DFT results

MVS gives Ni3AuSn2 in P63/mmc (+1.5% biaxial strain in the (0001) plane) an electronic DOS in a window of about ±0.4 eV centered on the Fermi energy of 0.524 states/eV per atom.
rev-vdW-DF2 gives Pt₃HfSe₆Te₂ in P3m1 an electronic DOS in a window of about ±0.4 eV centered on the Fermi energy of 0.314 states/eV per atom.